When a complex of a Li atom occupying a Ga lattice site and a Mn atom occupying a Ga lattice site in α-GaN (charge -2, Cs symmetry, local vibrational mode: the 3rd highest of 8, in a phonon gap) is calculated with DFT (r2SCAN) (remark: its lab check passed, but had no case like this), the harmonic vibrational frequency is 514 cm^-1.
We ran rev-vdW-DF2//r2SCAN+rVV10 on the etch step (*GeH)(*Si)2Si(OH) + H2O(g) + H2O(g) → (*Si)2Si(OH)2 + *GeH2 + H2O(g) (H2O breaking the Si-Ge dimer bond, with a second H2O as the proton's relay) on Si0.5Ge0.5(100)-(2×1), with one H on each dimer atom (at the Si that starts bonded to O at 1.66, Si at 2.35, Si at 2.36 and Ge at 2.47 Å, whose 2.47 Å bond breaks, 1.22 nm² cell) (remark: not checked against measurements; one random arrangement of the alloy) and found that its combined adsorption energy E_ads of both molecules in the pre-reaction complex (negative if favourable) is -0.84 eV, its E_rxn (non-interacting products minus non-interacting reactants) is -0.89 eV, its reaction energy before product desorption (relative to isolated reactants) is -1.18 eV and its desorption energy E_des of the volatile product is 0.30 eV.
We ran HSE06-D3(BJ)//r2SCAN+rVV10 on the reaction O-H* + Ni(dmamp)2 → O-Ni(dmamp)* + Hdmamp (first ligand exchange; dmamp = 1-dimethylamino-2-methyl-2-propoxo) on hydroxylated α-cristobalite SiO2(101) with 4.9 single silanols per nm² (A = 1.63 nm² per surface cell) (remark: r2SCAN+rVV10 missed its lab check on barriers; a higher saddle may lie on the way; a lower path may exist; a spin crossing wasn't calculated) and found that its energy barrier measured from the adsorbed state is 0.24 eV, its apparent barrier referenced to separated reactants is -1.63 eV, its activation energy of the reverse reaction starting from the adsorbed products is 0.14 eV and its energetic span δE, max(Ej − Ei) with state j after state i, desorption included is 1.18 eV.
We ran DFT-PBEsol on interstitial N at the Si-terminated CoSi2(111) ∥ Ta-terminated WC-prototype TaN(0001) coincidence interface (area per solute 0.86 nm², supercell with 7:12 surface cells, rotation angle 10.9°, in-plane strains in TaN of -2.2% and -2.2%) (remark: the same calculation in r2SCAN missed its lab check; an idealized interface, with no sites tried inside the TaN; the conductor would break within itself first) and found that its effect of solute on work of separation, per solute atom, Rice-Wang (positive = cohesion-enhancing, negative = embrittling), CoSi2-side fracture surface carrying the solute is 0.83 eV.
When a complex of a C-on-Si antisite and a F atom occupying a C lattice site in 4H-SiC (4H structure, net charge +2, Cs-symmetric geometry) is calculated with DFT (r2SCAN), the mean C–C distance (defect C to 3 neighbours) is 1.570 Å, the mean F–Si distance (defect F to 2 Si neighbours) is 1.900 Å and the net integrated spin magnetization is 1 Bohr magnetons.
We ran hybrid DFT (HSE06) on F on O's site next to La on Hf's site in HfSiO4 in I41/amd (charge -1, spin 1/2, about Cs symmetry, nucleus: O with 1 Si at 1.65 Å and 2 Hf at 2.08 to 2.27 Å, 1.65 Å from the atom with the most spin, mean of 2 alike) (remark: this charge is never the stable one) and found that its a_iso(¹⁷O) is -57.3 MHz, its ¹⁷O dipolar hyperfine coupling T (A∥ = a_iso + 2T) is -8.30 MHz, its electric quadrupole interaction constant eQV_zz/h of O-17 is 3.14 MHz, its quadrupole asymmetry parameter is 0.82, its integrated spin magnetization in the atom's Voronoi volume is 0.060 electrons and its PAW-sphere s spin population of the atom is 0.006 electrons.
We ran HSE06 ΔSCF on r2SCAN geometries on F on O's site next to Zn on Al's site in α-Al2O3 in R-3c (charge -2, atom: Al with 1 F at 1.77 Å and 5 O at 1.89 to 2.05 Å, 1.8 Å from the defect) (remark: such values missed their lab check, which had only other elements) and found that its binding-energy shift of the Al 2p photoemission peak from its position in the defect-free material is -0.67 eV.
We ran r2SCAN molecular dynamics on the recoil ejection of V from the surface of clean VN(100) (outward normal impulse on the vanadium atom, bound to the surface via 5 nitrogen neighbors and recessed 0.33 Å from the highest atom, recoil energy 8.125 eV, one trajectory in a 0.67 nm² cell at 0 K) and found that its V rise (t = 110.62 fs) is 3.54 Å and its V rise (t = 141.49 fs) is 4.00 Å.
We ran DFT (r2SCAN) on an O atom (bonded to 2 In and 1 Ga; 2.72 Å from the defect) at an O vacancy holding one H (charge +1; as H on metal; the missing O was bonded to 2 In and 2 Ga; nearest metals Ga at 1.8 Å, In at 2.2 Å, Ga at 2.3 Å, In at 2.4 Å and Ga at 3.4 Å) in non-crystalline In-Ga oxide of metal composition In:Ga = 2:1 (remark: not checked against measurements; a learned potential made the glass; the structure isn't a minimum in HSE06; without the cell's charged background, about 0.2 eV higher per unit of positive charge; with the core hole its sign may differ) and found that its initial-state O 1s core-level shift (CLS) from the mean O binding energy in the defect-free film is -0.29 eV and its initial-state chemical shift of the O 1s XPS binding energy from the same atom's defect-free value is 0.31 eV.
We ran optB88-vdW//rev-vdW-DF2 on the reaction AlCpI2* → AlCpI* + I* on Al-terminated NiAl(100) (remark: this method puts whole depositions too far uphill; an adsorbate's ring lies on the surface, and has nearly left its metal) and found that its reaction energy for separately adsorbed reactants and products is -0.36 eV.
When the gas-phase ligand exchange Ti(CH3)2Cp2 + AlCl3 → Ti(CH3)2CpCl + AlCpCl2 is calculated with PW6B95-D3(BJ)//ωB97X-D3(BJ) (remark: not checked against measurements; a lower saddle may exist), the TS enthalpy at 298 K relative to separated reactants (singlet pathway, step 2 of 2) is 13.4 kJ mol⁻¹.
When an O atom (bonded to 3 Ga at 1.83 to 1.97 Å) in amorphous indium gallium zinc oxide with an atomic ratio of In:Ga:Zn = 1:4:1 (defect-free, melt-quenched sample 6) is calculated with HSE06 on r2SCAN geometries (remark: such values missed their lab check; a learned potential made the glass), the NQCC C_Q for ¹⁷O is 5.98 MHz.
We ran HISS on W substituting for Si near the interface of SiO2 on Si3N4 (distance to interface 2 = 1.2 Å, in a-SiO2, nearest neighbors 1 × N, 3 × O) (remark: one site in one model; includes a wider rearrangement of the stack; the same calculation in HSE06 missed its lab check) and found that its effective correlation energy U_eff at charge state 0 is 2.25 eV.
We ran HISS + transition-state theory with a kT/h prefactor on an unsaturated Si bond (backing atoms Ge, Ge, Si) in the vicinity of the boundary between HfO2/SiO2 and Si0.75Ge0.25(001) constrained to the Si in-plane lattice parameter (0.6 Å into the Si0.75Ge0.25 from interface 4, the lower (001) face of Si0.75Ge0.25 against SiO2, total charge 0, reaction: Si-F → bare Si + F in a nearby bond) (remark: one path at one site in one model; more than one step, with one saddle converged; not checked against measurements) and found that its log₁₀(kf / s⁻¹) at 125 °C is -21.5, its log₁₀(kf / s⁻¹) at 400 °C is -7.2, its common logarithm of the reverse rate per second at 125 °C is 3.9 and its common logarithm of the reverse rate per second at 400 °C is 7.8.
When Lu on Hf's site next to S on O's site in monoclinic HfO2 in P21/c (charge 0, spin 1/2, on the O site with 3 Hf at a mean 2.08 Å, about C1 symmetry, nucleus: S with 2 O at 2.35 to 2.57 Å, 3 Hf at 2.44 to 2.76 Å and 1 Lu at 2.89 Å, part of the defect and with the most spin) is calculated with r2SCAN on HSE06 geometries (remark: this charge is never the stable one), the ³³S nuclear quadrupole coupling constant is -29.4 MHz and the integrated spin magnetization in the atom's Voronoi volume is 0.539 electrons.
When the aqueous equilibrium [FeCl3(H2O)3] ⇌ [FeCl3(OH)(H2O)]⁻ + H2O + H⁺ is calculated with LC-ωPBE-D3(BJ)/SMD//B3LYP-D4 with no outer waters and a literature proton hydration energy (remark: the same calculation in ωB97M-V/SMD missed its lab check; the method's mean absolute error on like measurements is 4.1 log units), the pK_a at 25 °C is 2.0.
We ran r2SCAN ΔSCF on r2SCAN+rVV10 geometries on a Hf atom (in Cl5H5HfN3Si2; bonded to 3 N, and to 4 N of the surface) of the adsorbed product of the step Hf-N-H* + Si2Cl6 → Hf-N-Si(SiCl3)Cl2* + HCl (earlier: HfCl4 binds at N-H and loses Cl as HCl, then NH3 replaces the grafted group's Cl with NH2, releasing HCl (three times); SiCl3 = trichlorosilyl) on (0001)-oriented β-Si3N4 with surface concentrations of 6.0 × 10¹⁴ NH2/cm² and 6.0 × 10¹⁴ NH/cm² (coverage = 0.67/nm2) (remark: its lab check passed, but had no case like this; its calibration, in a metal, may not carry over; the product may have lower forms; less sure for a transition metal in a compound) and found that its Hf 4f7/2 binding energy (referenced to the vacuum level of the adsorbate-free surface, calibrated to one measured line) is 19.45 eV.
When Zn on Si's site in NiSi2 in Fm-3m is calculated with DFT (r2SCAN), the net Bader charge of zinc is 0.39 e, the local magnetic moment on Zn is 0 Bohr magnetons, the relaxation volume ΔV_rel is -1.7 Å³, the shortest zinc-nickel distance is 2.43 Å and the shortest zinc-silicon distance is 2.66 Å.
We ran DFT (r2SCAN) on a Li atom occupying an Al lattice site in ScAl7N8 in Cm (ordered alloy, Wyckoff position 2a, coordinated by 4 N at an average distance of 1.91 Å) (remark: a lower state may be missing; the spin is unsure) and found that its no. of unpaired electrons for defect charge 0 is 0.0, its no. of unpaired electrons for defect charge -1 is 1 and its no. of unpaired electrons for defect charge -2 is 0.0.
When InP (F-43m) at 6.25% Sb occupancy of the P site (1.2×10²¹ Sb atoms per cm³) (regular array of uncharged dopant atoms, r2SCAN+rVV10-optimized cell of the undoped host, spin-orbit effects omitted) is calculated with DFT (r2SCAN) (remark: not checked against measurements), the mean Sb-p state energy in the valence band, E − E_VBM is -0.90 eV, the bottom of the Sb p level in the valence band (above the valence band edge) is -1.14 eV, the top of the antimony p level in the valence band, referenced to the valence band top is -0.77 eV, the Sb p-level occupancy in the valence band is 100 % and the share on Sb of the Sb p level in the valence band is 30 %.
When hydrogen interstitial (H_i) in amorphous In-Sn oxide with In:Sn = 5:1 (charge +1, hydroxyl configuration, O coordinated to Sn at 2.00 Å and In at 2.26 Å, second-nearest O to H at 1.89 Å) is calculated with DFT (r2SCAN) (remark: a learned potential made the glass; this method's wavenumbers just missed their lab check), the O-H stretching frequency in the harmonic approximation is 3369 cm^-1, the O-H bond length is 0.985 Å and the q_Bader(H) is 0.63 e.
When the gas-phase formation of WH2(O)Cl2 and HCl from WH(O)Cl3 and H2 by protonolysis is calculated with ωB97M-V//ωB97X-D3(BJ) (remark: this method missed its lab check on transition metals' reaction enthalpies), the enthalpy of reaction at 298 K is 51.8 kJ mol⁻¹, the molar Gibbs energy change on reaction at 100 °C and a pressure of 1 bar is 41.3 kJ mol⁻¹, the molar Gibbs energy change on reaction at 200 °C and a pressure of 1 bar is 38.7 kJ mol⁻¹, the molar Gibbs energy change on reaction at 300 °C and a pressure of 1 bar is 36.4 kJ mol⁻¹ and the molar Gibbs energy change on reaction at 400 °C and a pressure of 1 bar is 34.2 kJ mol⁻¹.
When the reaction Ru(EtCp)(dmpd)* → Ru(cyclo[C(CH2CH3)CCHCHCH])(dmpd)* + H* on Ru(10-15) precovered with 5.9 O per nm² (1.69 nm² cell, dmpd: 2,4-dimethylpentadienyl) is calculated with harmonic transition-state theory on RPBE//rev-vdW-DF2 (remark: the layer rearranges into a higher form than its reference, and a lower one may exist; the search may have missed a lower arrangement of the layer; may be too fast, as any rise to the separated fragments isn't counted), the log10 of the forward rate constant in s⁻¹ at 200 °C is 1.8, the log10 of the forward rate constant in s⁻¹ at 300 °C is 3.8, the log10 of the forward rate constant in s⁻¹ at 400 °C is 5.2 and the log10(reaction probability per collision from the gas) at 300 °C, site blocking by the layer ignored is -11.9.
When S on N's site next to a vacancy of B in BN in F-43m (charge -1, spin 1/2, about C3v symmetry, nucleus: N with 4 B at 1.55 to 1.60 Å, 4.81 Å from the atom with the most spin, mean of 3 alike) is calculated with r2SCAN on HSE06 geometries, the ¹⁴N nuclear quadrupole coupling constant is -0.24 MHz and the integrated spin magnetization in the atom's Voronoi volume is 0.014 electrons.